Relaxed structures from a DFT study of these cases:
- C on O's site with added H near the interface of amorphous Al2O3 on amorphous InGa3Zn2O8
- C on O's site near the interface of amorphous Al2O3 on amorphous InGa3Zn2O8

They can include metastable forms and reference structures, such as a clean host or a free molecule. Learned potentials proposed many of the starting structures, and made any amorphous part.

A periodic cell (Al52CGa30In10O157Zn20, charge -2), relaxed in r2SCAN:
270
Lattice="11 0 0 0 11 0 0 0 25.3497" pbc="T T T"
Ga 8.351 3.896 0.242
O 7.856 9.354 0.235
O 0.28 9.881 0.291
In 2.501 3.865 0.442
Zn 7.561 0.323 0.731
Zn 3.6 0.616 0.688
O 5.584 7.155 0.719
Ga 9.575 9.072 0.937
Ga 5.521 5.211 0.997
Ga 3.427 7.313 1.039
O 5.76 3.166 1.212
O 3.662 5.436 1.151
O 8.935 5.452 1.16
O 1.498 7.701 1.215
In 10.972 6.169 1.267
O 8.956 2.802 1.615
O 2.972 2.236 1.667
Zn 10.897 2.829 1.694
O 3.287 10.017 1.708
O 0.329 0.952 1.785
Zn 1.42 9.688 1.93
O 8.968 10.542 2.135
O 6.242 0.321 2.176
O 0.764 4.423 2.3
O 9.837 7.783 2.324
Ga 6 2.068 2.631
O 5.969 5.479 2.834
Zn 8.268 6.347 2.78
O 3.911 7.747 2.826
O 7.234 7.944 3.1
Ga 10.251 0.357 3.211
Zn 8.702 3.593 3.328
Ga 5.602 7.251 3.441
Ga 3.834 9.758 3.447
Ga 2.803 1.968 3.458
In 7.264 9.968 3.453
O 0.361 9.812 3.621
O 7.254 2.403 3.932
O 4.616 2.497 3.872
O 0.881 6.686 3.856
Zn 4.742 4.546 3.966
Ga 10.667 8.058 3.968
O 2.876 0.277 4.082
Ga 1.215 4.753 4.062
O 9.943 1.856 4.311
O 8.656 5.188 4.316
Zn 2.723 7.082 4.394
O 5.415 9.615 4.361
O 1.705 2.884 4.559
O 3.032 5.168 4.594
O 8.649 10.648 4.891
O 2.963 8.854 5.064
Zn 1.643 10.324 5.149
Ga 8.22 1.466 5.239
O 5.181 7.106 5.264
Ga 5.395 2.358 5.608
O 9.925 7.975 5.613
O 5.836 4.176 5.662
O 0.406 4.653 5.766
Zn 10.596 2.878 5.963
Ga 4.662 8.773 6.025
O 6.563 1.025 6.082
In 7.738 4.939 6.223
O 8.644 2.825 6.522
In 2.326 3.808 6.531
Zn 4.76 5.76 6.566
Zn 10.673 6.298 6.572
O 3.926 2.368 6.716
In 8.989 9.51 6.677
O 0.548 10.36 6.66
O 4.488 10.391 6.967
O 6.973 9.078 7.139
O 1.235 7.132 7.337
O 0.884 2.475 7.499
O 9.132 5.682 7.485
Ga 6.247 10.754 7.516
O 3.329 5.183 7.625
Ga 0.812 8.812 7.72
Zn 1.477 0.621 7.796
O 6.284 5.825 7.786
O 4.211 7.986 7.853
O 8.727 0.204 8.034
Ga 4.354 1.964 8.473
In 8.022 2.192 8.526
O 10.088 8.966 8.469
O 6.072 1.247 8.679
Zn 2.727 6.706 8.655
Ga 3.825 9.763 8.664
O 3.138 0.689 8.894
In 6.155 7.734 8.865
O 1.998 9.504 8.89
Ga 5.604 4.743 9.259
Zn 8.881 5.062 9.297
Ga 0.434 2.731 9.376
O 7.242 3.927 9.42
O 9.677 3.164 9.511
O 4.344 3.404 9.534
O 5.563 9.771 9.469
O 0.253 0.822 9.67
Ga 9.607 10.877 9.7
O 1.67 3.944 9.929
Ga 9.615 7.959 9.938
O 7.866 7.484 9.992
O 5.011 6.269 10.122
O 10.158 6.252 10.243
Zn 1.912 10.989 10.388
O 8.208 0.932 10.516
O 2.026 7.01 10.485
Zn 6.271 0.227 10.597
O 9.968 9.518 10.997
Ga 3.143 3.415 11.172
In 0.807 5.463 11.193
O 3.084 9.765 11.303
O 2.357 1.679 11.522
In 8.957 2.552 11.66
Zn 8.121 6.503 11.76
Ga 2.384 8.191 11.851
O 5.266 0.99 12.005
O 10.912 3.145 11.977
Ga 4.917 6.013 11.995
O 8.478 4.672 12.094
C 4.761 4.042 12.265
O 6.362 7.036 12.428
Zn 3.59 0.239 12.489
O 2.009 4.47 12.63
Ga 0.905 1.526 12.758
Ga 5.767 2.522 12.916
O 3.665 7.286 12.876
Ga 10.053 9.277 12.889
O 10.084 0.917 13.004
O 8.718 7.993 13.023
O 0.774 8.325 13.005
O 10.939 5.73 13.225
O 7.574 2.63 13.368
O 1.847 0.016 13.465
Al 0.301 4.018 13.521
Ga 6.926 8.363 13.545
O 6.693 10.132 13.634
Zn 3.565 4.173 13.77
Al 8.259 4.251 13.77
O 1.175 2.629 14.201
Al 0.571 6.998 14.207
O 9.753 3.797 14.601
O 9.911 9.956 14.632
Al 3.716 7.447 14.672
Ga 9.698 0.812 14.83
O 7.613 5.587 14.762
O 5.465 1.62 14.859
Al 6.463 0.113 15.035
O 3.383 9.241 15.011
O 4.236 5.754 15.128
O 2.056 6.694 15.083
O 5.881 7.654 15.052
Al 2.035 10.453 15.09
O 10.42 7.24 15.509
O 3.238 3.479 15.605
Al 5.946 5.85 15.583
O 8.062 0.545 15.776
Al 8.792 6.545 15.828
Al 1.563 2.489 15.915
O 2.421 0.914 16.031
Al 2.559 5.185 15.957
Al 4.824 2.755 16.084
O 8.354 8.282 16.104
Al 10.115 8.929 16.105
O 0.849 9.612 16.123
O 10.673 1.8 16.204
O 0.898 4.269 16.222
O 5.809 9.968 16.29
Al 9.997 3.579 16.416
O 5.932 4.145 16.35
Al 6.656 8.362 16.624
Al 4.18 9.408 16.601
O 9.102 5.161 16.921
O 8.23 2.876 17.003
O 6.853 6.405 17.101
O 4.21 7.737 17.072
Al 7.425 4.409 17.311
Al 8.071 1.209 17.438
O 4.488 1.987 17.614
O 2.728 5.388 17.682
O 3.114 10.209 17.668
O 1.726 2.514 17.834
Al 1.388 9.627 17.81
Al 2.876 1.036 17.9
O 10.296 9.082 18.1
Al 3.064 7.045 18.205
O 6.657 0.609 18.309
O 10.451 3.466 18.265
Al 1.27 4.348 18.253
O 1.563 7.967 18.297
Al 0.042 1.758 18.442
O 6.907 8.612 18.371
O 9.448 0.747 18.465
O 1.036 0.173 18.594
O 0.218 5.754 18.599
Al 7.341 6.898 18.849
Al 9.564 5.068 18.942
O 7.6 4.8 19.04
Al 10.875 7.446 18.954
O 9.085 6.895 19.052
Al 5.296 1.587 19.18
Al 9.549 10.2 19.343
Al 6.491 10.095 19.368
O 3.588 0.955 19.643
O 4.884 9.361 19.757
O 3.594 6.83 19.851
O 6.088 2.953 20.111
O 1.951 4.254 20.052
O 6.093 6.49 20.056
O 0.551 1.869 20.22
O 8.054 9.986 20.236
Al 1.058 0.145 20.474
Al 6.279 4.744 20.487
O 5.893 0.508 20.62
O 2.219 9.762 20.595
O 9.855 4.737 20.676
O 0.283 7.52 20.685
Al 5.026 7.831 20.719
Al 3.89 10.5 20.68
Al 3.021 5.478 20.806
O 10.527 10.298 20.779
Al 1.364 3.029 21.205
O 4.465 4.602 21.368
Al 6.673 1.882 21.471
Al 0.126 5.844 21.519
Al 1.838 8.152 21.55
O 6.355 8.514 21.747
O 1.884 6.234 21.926
O 3.675 8.215 21.941
Al 7.702 9.535 21.921
O 8.35 2.34 21.998
O 7.284 4.887 22.029
O 2.756 2.452 22.23
Al 8.982 4.228 22.163
O 1.095 0.391 22.277
O 0.454 3.939 22.389
O 4.023 10.957 22.478
Al 4.205 3.398 22.648
Al 10.721 10.159 22.602
O 9.2 9.034 22.74
O 5.71 2.477 22.84
O 9.875 6.035 22.773
O 7.207 0.052 22.895
Al 2.567 0.831 23.043
O 0.919 8.821 23.054
O 5.071 6.364 23.422
Al 8.512 1.319 23.473
Al 6.648 5.751 23.457
Al 4.286 7.887 23.529
Al 5.47 10.783 23.541
Al 9.319 7.455 23.575
O 10.027 0.456 23.887
O 9.314 3.79 23.966
Al 0.083 3.949 24.078
O 7.654 7.085 24.08
O 5.43 9.137 24.204
O 4.079 3.469 24.413
O 2.153 0.542 24.699
O 2.948 7.976 24.668
Al 5.744 2.598 24.77
O 6.675 4.557 24.838
Al 1.131 8.369 24.803
O 5.16 0.865 24.897
O 7.576 1.903 24.872
O 0.962 5.148 25.003
O 10.344 7.687 25.003
O 0.543 2.571 25.093
Al 6.641 8.177 25.096
Al 0.443 0.73 25.25

A periodic cell (Al52CGa30In10O157Zn20, charge +2), relaxed in r2SCAN:
270
Lattice="11 0 0 0 11 0 0 0 25.3497" pbc="T T T"
O 7.888 9.367 0.212
Ga 8.357 3.931 0.303
O 0.322 9.909 0.304
In 2.563 3.876 0.42
Zn 7.544 0.299 0.637
Zn 3.66 0.64 0.683
O 5.613 7.171 0.655
Ga 9.611 9.091 0.928
Ga 5.563 5.22 0.954
Ga 3.459 7.322 1.029
O 8.979 5.488 1.141
O 5.871 3.181 1.187
O 3.707 5.446 1.171
In 0.017 6.196 1.249
O 1.541 7.725 1.217
O 9.008 2.829 1.636
O 3.055 2.267 1.665
Zn 10.955 2.883 1.697
O 3.328 10.078 1.741
O 0.408 1.008 1.771
Zn 1.477 9.681 1.924
O 6.282 0.341 2.141
O 9.007 10.55 2.124
O 0.807 4.478 2.319
O 9.883 7.789 2.326
Ga 6.042 2.078 2.611
O 6.025 5.496 2.794
Zn 8.33 6.383 2.78
O 3.969 7.793 2.797
Ga 10.314 0.377 3.131
O 7.275 7.98 3.083
Zn 8.697 3.617 3.333
Ga 2.83 1.997 3.442
Ga 5.652 7.264 3.368
In 7.304 10.003 3.42
Ga 3.885 9.855 3.466
O 0.388 9.827 3.604
O 4.654 2.537 3.858
Zn 4.779 4.57 3.9
O 0.97 6.727 3.889
O 7.257 2.405 3.975
Ga 10.717 8.068 3.959
O 2.883 0.335 4.136
Ga 1.282 4.823 4.069
O 9.976 1.831 4.267
O 8.722 5.211 4.324
Zn 2.815 7.136 4.339
O 5.458 9.765 4.401
O 1.749 2.946 4.548
O 3.121 5.207 4.7
O 8.614 10.649 4.95
O 3.001 8.904 5.057
Zn 1.627 10.314 5.119
Ga 8.297 1.484 5.245
O 5.211 7.202 5.195
Ga 5.493 2.438 5.557
O 5.902 4.253 5.636
O 10.01 7.961 5.625
Zn 10.716 2.887 5.779
O 0.511 4.689 5.809
Ga 4.69 8.844 5.986
O 6.657 1.17 6.211
In 7.806 4.975 6.228
Zn 4.809 5.835 6.432
O 8.768 2.852 6.512
In 2.429 3.858 6.517
Zn 10.701 6.287 6.575
O 4.026 2.426 6.716
In 9.024 9.485 6.665
O 0.544 10.272 6.666
O 4.549 10.426 7.015
O 7.005 9.081 7.205
O 0.914 2.411 7.352
O 9.154 5.748 7.546
O 1.268 7.03 7.472
Ga 6.332 10.782 7.45
Zn 1.521 0.579 7.657
O 6.295 5.976 7.713
Ga 0.807 8.735 7.735
O 3.622 5.077 7.768
O 4.199 8.007 7.807
O 8.66 0.177 8.085
Ga 4.39 1.877 8.421
O 10.056 8.827 8.442
In 7.951 2.203 8.45
Zn 2.832 6.715 8.616
Ga 3.827 9.746 8.663
O 3.076 0.699 8.849
O 6.059 1.148 8.753
In 6.138 7.776 8.838
O 2 9.431 8.911
Ga 5.405 4.792 8.978
Ga 0.242 2.674 9.078
O 7.069 3.951 9.145
Zn 8.723 5.079 9.286
O 9.566 3.183 9.545
O 0.141 0.832 9.623
O 5.45 9.67 9.639
O 4.41 3.249 9.662
O 1.449 3.916 9.675
Ga 9.494 10.909 9.759
Ga 9.473 7.878 9.883
O 4.908 6.229 10.075
O 7.731 7.35 10.124
Zn 1.777 10.966 10.281
O 10.019 6.227 10.473
Zn 6.248 0.217 10.555
O 8.164 0.965 10.618
Ga 2.883 3.241 10.657
O 2.207 6.851 10.657
O 9.809 9.456 10.954
In 0.752 5.321 11.196
O 2.92 9.826 11.302
O 2.337 1.66 11.411
Ga 3.956 6.075 11.632
In 9.114 2.595 11.672
Zn 8.08 6.367 11.829
Ga 2.204 8.299 11.876
O 2.917 4.552 11.962
O 5.312 0.883 12.13
O 0.017 3.461 12.104
O 8.248 4.503 12.15
Zn 3.558 0.225 12.466
O 5.575 5.24 12.58
Ga 1.009 1.633 12.746
O 10.244 1.075 12.844
Ga 9.903 9.175 12.791
O 3.6 7.46 12.86
O 8.354 8.016 12.98
O 0.635 8.37 12.977
C 5.662 4.192 13.273
O 0.527 5.731 13.28
O 1.9 0.131 13.502
Ga 6.324 1.208 13.584
O 7.913 2.173 13.632
Zn 3.678 3.551 13.633
Al 7.848 4.089 13.833
Al 0.209 4.11 13.855
O 1.585 2.879 13.98
Ga 7.214 8.746 14.246
Al 0.646 7.129 14.299
O 6.688 10.489 14.291
O 9.636 10.024 14.395
O 9.564 4.041 14.53
Ga 9.521 0.986 14.606
Al 3.779 7.546 14.664
O 7.519 5.657 14.773
O 5.764 7.727 15.004
O 4.196 5.796 15.058
O 3.376 9.323 15.091
Al 2.037 10.559 15.132
O 2.103 6.91 15.207
O 5.565 1.563 15.294
O 10.263 7.43 15.35
Al 5.87 5.831 15.565
O 3.261 3.512 15.682
O 10.679 2.003 15.809
Al 1.567 2.571 15.835
O 0.827 4.377 15.776
Al 2.593 5.247 15.842
Al 8.72 6.608 15.763
O 8.372 0.436 16.042
O 8.09 8.367 15.975
Al 9.95 9.148 15.993
O 0.685 9.766 16
Al 6.553 0.238 16.055
O 2.399 1.013 16.062
Al 4.757 2.803 16.322
Al 9.989 3.743 16.307
O 5.872 4.183 16.468
Al 4.039 9.42 16.744
O 5.707 9.867 16.702
O 8.296 3.077 16.758
O 9.127 5.337 16.908
Al 6.34 8.19 16.9
O 6.778 6.409 17.117
O 4.277 7.739 17.167
Al 7.438 4.54 17.276
Al 8.343 1.507 17.436
O 2.65 5.406 17.592
Al 1.162 9.695 17.741
O 2.91 10.248 17.678
O 6.703 1.064 17.785
O 1.633 2.651 17.787
O 4.317 2.012 17.858
Al 2.702 1.069 18.018
O 10.219 9.216 18.027
O 10.431 3.569 18.155
Al 2.97 7.055 18.185
O 1.478 8.026 18.202
Al 1.341 4.41 18.394
O 0.893 0.283 18.51
O 9.473 1.017 18.621
Al 0.044 1.929 18.594
O 0.264 5.794 18.61
O 6.898 8.478 18.552
Al 9.602 5.123 18.92
Al 5.596 1.673 19.036
O 7.644 4.841 19.018
Al 7.371 6.801 18.988
Al 10.865 7.485 18.983
O 9.115 6.929 19.075
Al 9.594 10.382 19.342
O 4.674 9.265 19.666
O 3.532 6.761 19.809
Al 6.406 9.732 19.754
O 2.994 0.853 19.858
O 1.998 4.242 20.097
O 6.055 6.408 20.127
O 6.258 2.895 20.152
O 8.099 10.168 20.194
O 5.838 0.456 20.295
O 0.52 1.958 20.283
Al 1.21 0.218 20.422
Al 6.273 4.671 20.566
O 9.894 4.758 20.643
O 2.102 9.609 20.583
Al 3.716 10.405 20.629
O 0.26 7.483 20.716
Al 4.915 7.748 20.654
O 10.595 10.39 20.751
Al 3.048 5.46 20.865
Al 1.424 3.014 21.278
O 6.419 8.715 21.34
O 4.501 4.553 21.36
Al 6.765 1.685 21.535
Al 0.143 5.819 21.545
Al 1.798 8.121 21.577
O 3.685 8.171 21.929
Al 7.8 9.648 21.89
O 8.435 2.371 21.975
O 7.34 4.884 22.034
O 1.895 6.221 21.96
Al 9.022 4.221 22.102
O 1.178 0.426 22.244
O 2.792 2.502 22.326
O 0.456 3.958 22.388
O 4.038 10.936 22.396
O 7.057 0.117 22.649
Al 10.795 10.24 22.56
Al 4.277 3.387 22.675
O 9.244 9.099 22.731
O 5.756 2.444 22.815
O 9.887 5.979 22.826
Al 2.632 0.839 23.035
O 0.925 8.844 23.064
O 5.137 6.381 23.318
Al 6.712 5.77 23.438
Al 9.379 7.488 23.546
Al 4.298 7.865 23.52
Al 5.463 10.786 23.468
Al 8.878 1.793 23.601
O 10.148 0.577 23.904
O 9.379 3.615 23.978
O 7.688 7.15 23.986
Al 0.154 3.992 24.088
O 5.514 9.111 24.054
O 4.192 3.505 24.437
O 2.226 0.541 24.692
Al 5.813 2.562 24.746
O 2.986 8.001 24.667
O 6.758 4.61 24.826
Al 1.159 8.407 24.805
O 5.21 0.833 24.867
O 7.622 1.911 24.853
O 1.02 5.197 24.997
O 10.372 7.715 24.999
Al 6.683 8.197 25.046
O 0.66 2.627 25.104
Al 0.533 0.76 25.254

A periodic cell (Al52CGa30In10O157Zn20), relaxed in r2SCAN:
270
Lattice="11 0 0 0 11 0 0 0 25.3497" pbc="T T T"
O 7.867 9.378 0.231
Ga 8.341 3.908 0.289
O 0.295 9.919 0.297
In 2.528 3.902 0.443
Zn 7.505 0.313 0.64
Zn 3.631 0.666 0.69
O 5.626 7.203 0.763
Ga 9.589 9.099 0.936
Ga 5.546 5.249 0.972
Ga 3.435 7.349 1.025
O 8.952 5.476 1.142
O 5.816 3.204 1.22
O 3.687 5.476 1.162
In 10.986 6.2 1.243
O 1.513 7.734 1.208
O 9.003 2.83 1.646
O 3.013 2.285 1.684
Zn 10.944 2.883 1.718
O 0.376 1.001 1.788
O 3.293 10.104 1.751
Zn 1.443 9.696 1.926
O 8.989 10.552 2.137
O 6.271 0.352 2.162
O 0.797 4.486 2.325
O 9.863 7.788 2.329
Ga 6.027 2.088 2.63
O 5.998 5.501 2.82
Zn 8.3 6.373 2.785
O 3.925 7.812 2.804
O 7.268 7.977 3.138
Ga 10.284 0.375 3.163
Zn 8.7 3.61 3.344
Ga 5.62 7.282 3.352
In 7.285 10.007 3.438
Ga 2.81 1.997 3.462
Ga 3.842 9.855 3.479
O 0.367 9.822 3.618
O 4.636 2.523 3.881
Zn 4.77 4.562 3.93
O 0.957 6.728 3.897
O 7.255 2.409 3.978
Ga 10.696 8.061 3.97
Ga 1.266 4.823 4.085
O 2.839 0.334 4.154
O 9.967 1.843 4.29
O 8.704 5.206 4.326
Zn 2.803 7.138 4.368
O 5.427 9.763 4.394
O 1.734 2.95 4.563
O 3.102 5.206 4.698
O 8.627 10.652 4.938
O 2.974 8.915 5.074
O 5.16 7.208 5.188
Zn 1.592 10.311 5.157
Ga 8.276 1.481 5.264
Ga 5.467 2.417 5.588
O 9.987 7.951 5.634
O 5.88 4.236 5.65
Zn 10.688 2.89 5.833
O 0.496 4.687 5.825
Ga 4.671 8.859 6
O 6.631 1.13 6.186
In 7.784 4.961 6.234
Zn 4.776 5.847 6.439
O 8.741 2.84 6.533
In 2.412 3.848 6.541
Zn 10.698 6.288 6.617
O 4.015 2.424 6.75
In 9.033 9.492 6.672
O 0.496 10.256 6.693
O 4.553 10.44 7.025
O 7.004 9.081 7.187
O 0.919 2.401 7.38
O 9.136 5.724 7.529
O 1.273 7.045 7.479
Ga 6.337 10.783 7.5
Zn 1.484 0.542 7.74
O 6.277 5.976 7.696
O 3.592 5.088 7.76
O 4.188 8.027 7.815
Ga 0.772 8.726 7.796
O 8.659 0.176 8.057
Ga 4.401 1.895 8.463
In 7.975 2.206 8.512
O 10.015 8.85 8.508
Zn 2.825 6.704 8.69
Ga 3.834 9.768 8.679
O 6.077 1.18 8.764
In 6.142 7.788 8.812
O 3.099 0.706 8.884
O 1.989 9.489 8.899
Ga 5.421 4.81 8.993
Ga 0.293 2.676 9.128
O 7.092 3.981 9.168
Zn 8.769 5.086 9.312
O 9.608 3.179 9.548
O 0.175 0.805 9.611
O 5.503 9.713 9.605
O 4.422 3.287 9.679
O 1.501 3.914 9.726
Ga 9.524 10.858 9.723
O 4.827 6.286 10.004
Ga 9.444 7.856 9.975
O 7.697 7.286 10.124
O 10.113 6.208 10.302
Zn 1.825 10.978 10.348
Zn 6.288 0.229 10.634
O 8.211 0.966 10.559
O 2.11 6.863 10.638
Ga 2.924 3.256 10.734
O 9.795 9.448 10.987
In 0.73 5.334 11.234
O 2.966 9.782 11.31
O 2.355 1.662 11.431
In 9.175 2.549 11.686
Ga 4.19 6.049 11.712
Zn 7.681 6.241 11.83
Ga 2.203 8.253 11.879
O 3.052 4.571 12.032
O 5.292 1.042 12.062
O 0.07 3.454 12.111
O 8.45 4.507 12.141
O 5.831 5.335 12.372
Zn 3.65 0.187 12.48
Ga 1.039 1.595 12.775
O 3.608 7.429 12.848
Ga 9.88 9.131 12.825
O 10.274 1.042 12.854
O 8.44 7.864 12.91
O 0.631 8.337 13.019
Ga 6.069 2.245 13.229
O 0.541 5.694 13.34
C 5.854 4.227 13.414
O 1.948 0.085 13.468
O 7.981 2.193 13.586
Zn 3.844 3.933 13.743
Al 8.024 4.126 13.814
O 6.689 10.204 13.793
Al 0.222 4.069 13.897
O 1.493 2.812 14.046
Ga 7.216 8.53 14.109
Al 0.613 7.101 14.357
O 9.674 10.023 14.429
Ga 9.434 0.997 14.593
O 9.623 3.907 14.624
O 7.694 5.672 14.747
Al 3.762 7.508 14.656
O 5.777 7.515 14.895
O 5.562 1.598 15.032
Al 5.875 5.51 15.011
O 4.087 5.752 14.985
O 3.375 9.291 15.037
Al 2.029 10.515 15.095
Al 6.484 0.063 15.283
O 2.077 6.93 15.264
O 10.263 7.362 15.471
O 3.289 3.483 15.628
Al 1.582 2.547 15.842
O 8.107 0.469 15.922
O 10.636 1.903 15.928
O 0.88 4.343 15.858
Al 2.553 5.234 15.868
O 8.091 8.37 15.897
O 2.397 0.969 16.031
Al 8.662 6.582 15.951
Al 9.965 9.095 15.983
O 0.711 9.73 16.014
Al 4.839 2.799 16.186
Al 9.897 3.571 16.41
O 5.898 4.223 16.377
O 5.76 9.868 16.379
Al 4.11 9.44 16.647
Al 6.359 8.13 16.762
O 8.168 2.934 16.984
O 9.136 5.181 16.959
O 7.021 6.437 17.148
O 4.355 7.765 17.119
Al 7.385 4.526 17.324
Al 8.071 1.277 17.504
O 2.695 5.402 17.612
O 2.998 10.231 17.639
O 4.456 2.007 17.674
Al 1.245 9.677 17.733
O 1.691 2.606 17.774
Al 2.826 1.069 17.91
O 10.264 9.164 18.042
O 10.471 3.498 18.21
Al 3.057 7.061 18.157
O 1.55 8.017 18.207
O 6.64 0.642 18.315
Al 1.341 4.384 18.353
O 6.922 8.587 18.413
O 9.474 0.859 18.499
Al 0.056 1.83 18.52
O 1.015 0.239 18.573
O 0.263 5.77 18.586
Al 9.592 5.093 18.911
Al 7.397 6.909 18.928
Al 10.905 7.47 18.932
O 9.144 6.928 19.048
O 7.633 4.809 19.077
Al 5.271 1.609 19.232
Al 9.555 10.28 19.34
Al 6.478 10.094 19.352
O 3.511 0.983 19.659
O 4.846 9.367 19.689
O 3.582 6.838 19.802
O 2.015 4.274 20.077
O 6.09 6.471 20.063
O 0.603 1.924 20.239
O 6.111 2.917 20.183
O 8.057 10.083 20.216
Al 1.107 0.176 20.472
Al 6.296 4.718 20.511
O 5.799 0.475 20.604
O 2.238 9.783 20.606
O 9.907 4.782 20.651
O 0.31 7.548 20.667
Al 5.039 7.853 20.669
Al 3.923 10.53 20.676
Al 3.06 5.529 20.837
O 10.554 10.347 20.762
Al 1.423 3.055 21.245
O 4.492 4.64 21.4
Al 0.146 5.883 21.527
Al 1.852 8.195 21.544
Al 6.711 1.754 21.563
O 6.386 8.555 21.662
O 1.894 6.269 21.936
O 3.702 8.202 21.914
Al 7.694 9.626 21.907
O 8.394 2.406 21.957
O 7.314 4.929 22.036
Al 8.998 4.266 22.103
O 1.11 0.441 22.273
O 2.795 2.482 22.266
O 0.479 3.97 22.391
O 4.019 10.962 22.493
Al 10.723 10.226 22.597
Al 4.248 3.425 22.67
O 9.198 9.104 22.738
O 7.127 0.152 22.784
O 9.88 6.022 22.802
O 5.74 2.502 22.87
O 0.918 8.866 23.045
Al 2.585 0.85 23.051
Al 6.671 5.79 23.452
O 5.092 6.399 23.487
Al 4.301 7.922 23.514
Al 5.479 10.817 23.531
Al 8.776 1.742 23.569
Al 9.333 7.502 23.553
O 10.089 0.576 23.916
O 9.35 3.63 23.95
Al 0.126 3.979 24.079
O 7.674 7.127 24.061
O 5.461 9.161 24.177
O 4.118 3.505 24.439
O 2.185 0.569 24.71
O 2.966 8.034 24.661
Al 5.774 2.618 24.774
O 6.717 4.601 24.838
Al 1.142 8.417 24.792
O 5.213 0.876 24.923
O 7.603 1.967 24.893
O 0.979 5.194 24.996
O 10.354 7.727 24.992
O 0.613 2.628 25.117
Al 6.656 8.201 25.082
Al 0.486 0.772 25.265
